Computed values

| Compound | Symmetry | System | Theory | Lattice parameter a [Å] | c-axis lattice parameter [Å] | Mean dopant–neighbour distance over the 11 closest atoms [Å] | ΔV/V (per-atom volumes) [%] |
|---|---|---|---|---|---|---|---|
| Mn2Ge | P63/mmc | zinc incorporated on the germanium sublattice, 1 of 12 replaced | r2SCAN | 4.254 | 5.287 | 2.684 | 0.720 |